Simulation summary

Hf2In2O7 (C2/m), pressurized to 5 GPa; DFT-PBE; theoretical energy band gap 2.6 eV
HfZr5N6 (C2/m), +2% biaxial strain in the (100) plane, other dimensions held; DFT-PBE; density of states within about 0.4 eV of the Fermi energy 0.315 states/eV per atom
Ti2SrBaO6 (Pm), under uniaxial strain of +1.5% in the [100] direction; DFT-PBE; longest center-to-vertex distance in the Ti coordination polyhedron 2.255 Å; mean transverse normal strain -0.552 %
Zr3GeO8 (P2/m); DFT-HSE06; theoretical direct band gap 3.882 eV
BaSi2 (P6/mmm), pressurized to 2 GPa; r2SCAN+D3(BJ); lowest optical-branch frequency at the BZ center (negative for an imaginary mode) -87.62 cm⁻¹
CdHg2Te3 (C2), +1.2% biaxial strain parallel to (001); DFT-PBE; volume 34 Å^3/atom
Al5ScN6 (C2/m), under uniaxial strain of -2% in the [010] direction; DFT-PBEsol (remark: without LO-TO splitting); highest phonon wavenumber at q = 0 (without LO–TO splitting) 768 cm⁻¹
2H-LiNbS2 (P63/mmc); DFT-HSE06; theoretical energy band gap 1.2 eV